We ran r²SCAN+rVV10 on a F substitutional on Se (F_Se) in Ge4SeS3 (space group P-1) (an ordered alloy) and found that its distance from the F atom to its nearest neighbour, Ge (charge +1) is 2.05 Å, its displacement of the F atom from the lattice site (charge +1) is 0.71 Å, its distance from the F atom to its nearest neighbour, Ge (charge -1) is 1.86 Å and its displacement of the F atom from the lattice site (charge -1) is 0.98 Å.